Calculated properties

Task: estimate the DFT (r2SCAN) result for an O atom (bonded to 1 In, 1 Ga and 2 Zn; 2.51 Å from the defect) at an O vacancy (charge +2; the missing O was bonded to 1 In, 1 Ga and 2 Zn; nearest metals Zn at 1.9 Å, Zn at 2.2 Å, Ga at 2.4 Å, In at 2.6 Å and Zn at 3.1 Å) in amorphous In-Ga-Zn oxide (In:Ga:Zn = 5:1:6) (remark: such values missed their lab check; a learned potential made the glass; the sign means little, as η is near 1).
Answer: ¹⁷O NMR quadrupolar coupling parameter C_Q -3.55 MHz and electric field gradient asymmetry parameter 0.90

Q: What does DD-RSH-CAM give for substitutional C on the Y site (CY) in rhombohedral yttrium oxyfluoride [R-3m, #166] (remark: the carriers may be the host's own; a charge may not be stable; this method missed its lab check)?
A: The lowest stable net charge is -5 e.